Calculated properties

Cl on O's site next to La on Zr's site in monoclinic ZrO2 (P21/c) (charge 0, on the O site with 3 Zr at 2.05 to 2.16 Å, atom: Cl with 3 Zr at 2.46 to 3.00 Å, 10 O at 2.60 to 3.13 Å and 1 La at 2.80 Å, part of the defect) was studied in r²SCAN, where its ground-state Bader charge of Cl equals -0.70 e.
A Cl atom (in ClMoO2; bonded to Mo; accepting 2 H bonds from N) of the adsorbed product of the step N-H* + MoO2Cl2 → N-MoO2Cl* + HCl on θ-TaN(0001), with a full layer of NH in the places of the next N (coverage = 1.12/nm2) was studied in r2SCAN on r2SCAN+rVV10 geometries (remark: an idealized termination; the program warned about the relaxation's electronic state; the product may have lower forms), where its ground-state Bader charge of Cl equals -0.57 e, its Q_Bader of Cl (final state, incl. core-hole charge) equals 0.03 e and its ΔN_Bader of the adsorbate (core-hole state minus ground state, overestimates charge transfer) equals 0.61.
An O interstitial defect next to Cl incorporated on the C sublattice in 4H-silicon carbide (P6₃mc, hexagonal) (4H polytype, charge -1, on the C site with 4 Si at 1.89 Å, atom: Cl with 4 Si at 2.08 to 2.55 Å and 1 O at 2.31 Å, part of the defect) was studied in r²SCAN, where its ground-state Bader charge of Cl equals -0.91 e.
A Cl atom (bonded to Si, and to Hf of the surface) of intact adsorbed SiMe3Cl on clean m-HfO₂(001) (coverage = 0.95/nm2) was studied in r2SCAN on r2SCAN+rVV10 geometries (remark: the surface is metastable, as it has a lower form; at best metastable, as a reacted form is lower; a bond of the surface opens), where its ground-state Bader charge of Cl equals -0.75 e, its Q_Bader of Cl (final state, incl. core-hole charge) equals -0.03 e and its ΔN_Bader of the adsorbate (core-hole state minus ground state, overestimates charge transfer) equals 0.14.
one chlorine atom introduced into the amorphous Ta₅₀N₃₂O₁₈ structure (in one cell, at the highest saddle of the easiest endless path, with nearby atoms Ta 2.32, Ta 2.43, N 2.53, N 2.54, Ta 2.68, Ta 2.78 Å away) was studied in r²SCAN (remark: a learned potential made the glass), where its net Bader charge of the chlorine atom equals -0.69 e, its approximate V̄_Cl per atom equals 20.8 Å3 and its maximum host-atom displacement (O atom) equals 1.35 Å.
A Cl atom (bonded to Hf, and to Si of the surface) of intact adsorbed HfCl4 on bare Si(111) reconstructed 2×2 with adatoms and rest atoms (coverage = 0.65/nm2) was studied in r2SCAN on r2SCAN+rVV10 geometries (remark: the real surface's full reconstruction is left out; partly dissociated, with a bond stretched by over 18%; at best metastable, as a reacted form is lower), where its ground-state Bader charge of Cl equals -0.72 e, its Q_Bader of Cl (final state, incl. core-hole charge) equals -0.05 e and its ΔN_Bader of the adsorbate (core-hole state minus ground state, overestimates charge transfer) equals 0.31.
Within r2SCAN on r2SCAN+rVV10 geometries, a Cl atom (bonded to W, and to Si of the surface; one of 3 alike) of intact adsorbed WCl5 on bare CoSi2(111), ending in a Si-Co-Si trilayer (coverage 0.91 per nm²) (remark: may be in another magnetic state; at best metastable, as a reacted form is lower) is found to have a ground-state Bader charge of Cl of -0.62 e, a Q_Bader of Cl (final state, incl. core-hole charge) of -0.06 e and a ΔN_Bader of the adsorbate (core-hole state minus ground state, overestimates charge transfer) of 0.63.
A Cl atom (in Cl3Si; bonded to Si; Cl-Si 2.11 Å) of the adsorbed product of the step Si2Cl6 → SiCl3* + SiCl3* (SiCl3 = trichlorosilyl) on clean (100)-oriented MgO surface (coverage = 0.71/nm2) was studied in r2SCAN on r2SCAN+rVV10 geometries (remark: the product may have lower forms), where its ground-state Bader charge of Cl equals -0.76 e, its Q_Bader of Cl (final state, incl. core-hole charge) equals 0.00 e and its ΔN_Bader of the adsorbate (core-hole state minus ground state, overestimates charge transfer) equals 0.15.
Within r2SCAN on r2SCAN+rVV10 geometries, a Cl atom (in Cl4W; bonded to W, and to 3 Ta of the surface; one of 4 alike) of the adsorbed product of the step WCl5 → WCl4* + Cl* on bare (110)-oriented tantalum surface (coverage = 0.81/nm2) (remark: the product may have lower forms) is found to have a ground-state Bader charge of Cl of -0.71 e, a Q_Bader of Cl (final state, incl. core-hole charge) of -0.19 e and a ΔN_Bader of the adsorbate (core-hole state minus ground state, overestimates charge transfer) of 0.64.
A Cl atom (in Cl3Si; bonded to Si; Cl-Si 2.02 Å; one of 2 alike) of the adsorbed product of the step Si2Cl6 → SiCl3* + SiCl3* (SiCl3 = trichlorosilyl) on pristine (10-10)-oriented slab of wurtzite-phase ZnO (coverage = 0.75/nm2) was studied in r2SCAN on r2SCAN+rVV10 geometries (remark: the product may have lower forms), where its ground-state Bader charge of Cl equals -0.73 e, its Q_Bader of Cl (final state, incl. core-hole charge) equals 0.02 e, its ΔN_Bader of the adsorbate (core-hole state minus ground state, overestimates charge transfer) equals 0.16 and its range of initial-state Cl 2p3/2 core-level shifts among like atoms (max − min) equals 0.06 eV.